Within GGA-PBEsol, ordered MgAl<sub>0.5</sub>In<sub>0.5</sub>PO<sub>5</sub> [P2<sub>1</sub>, monoclinic] (remark: doubtful: the cell and its end members may not have kept one structure) is found to have a mixing enthalpy with respect to P21/c MgAlPO<sub>5</sub> and P21/c MgInPO<sub>5</sub> of 15.04 meV/atom.